Computed values

| formula | symmetry | system | functional | lowest Γ-point phonon frequency excluding acoustic modes (imaginary reported as negative) [cm^-1] |
|---|---|---|---|---|
| SrMg2AgSi | I4mm | - | SevenNet-0 (machine-learned potential) | 76.59 |
| Sr2Rh4NiBi3 | P-4m2 | - | MACE-MPA-0 (machine-learned potential) | 38.12 |
| WCu8 | I4/mmm | - | GGA-PBEsol | -62.83 |
| CsCl-type GaRu | - | biaxial ε_∥ = -1.5%, (001) plane | optB88-vdW | 214.2 |
| Pd4MnNi4 | I4/mmm | - | SevenNet-0 (machine-learned potential) | 86.70 |
| Ca2SiSe4 | P21/m | - | MACE-MPA-0+D3(BJ) (machine-learned potential) | -58.20 |
| RuLaGe2 | P21/m, no. 11 | - | MACE-MPA-0 (machine-learned potential) | 57.03 |
| Mg4Zn2S3Te3 | P3m1 | - | GGA-PBEsol | 22.33 |
| C14H16Ag2N6O8 | P-1, no. 2 | under an applied pressure of 4 GPa | rVV10 | 49.08 |
| SrBaSi4 | P2/m, no. 10 | - | SevenNet-0 (machine-learned potential) | 61.04 |
| XeC2O4F2 | C2/m, no. 12 | - | rVV10 | 59.62 |
| Zn2Cd5Se3Te4 | R3m, no. 160 | - | Stillinger-Weber (force field) | 24.75 |
| In3GaAs3Bi | P4/mmm, no. 123 | - | PET-OMAD-S (machine-learned potential) | -69.03 |
| AlFe2Ti | P4/mmm, no. 123 | - | DFT-LDA | 199.9 |
| AgMgP | P4/nmm, no. 129 | - | BEEF-vdW | 52.23 |
| Cd3Mg4SSe6 | Cm | - | PET-MAD-S 1.6 (machine-learned potential) | 40.17 |
| BaRa2Sc3Si3H3 | R3 | - | PET-MAD-S 1.6 (machine-learned potential) | 45.61 |
| C4H10N2O4 | P212121, no. 19 | - | r2SCAN+D3(BJ) | 51.97 |
| AlCaNO | Pca21, no. 29 | - | SevenNet-l3i5 (machine-learned potential) | 95.70 |
| Cu2NiAl3 | P4mm, no. 99 | - | PET-OMat-S (machine-learned potential) | 122.1 |
| Cu2Ag2Co3 | I4mm, no. 107 | - | SevenNet-l3i5 (machine-learned potential) | 50.93 |
| Ba3GeSe4 | P4/mmm, no. 123 | - | MACE-MPA-0 (machine-learned potential) | -152.2 |
| ZrTe3 (zirconium tritelluride) | P4/nmm, no. 129 | - | MACE-MPA-0 (machine-learned potential) | 16.08 |
| Al2PAs | R3m, no. 160 | - | PET-OMAD-S (machine-learned potential) | 80.12 |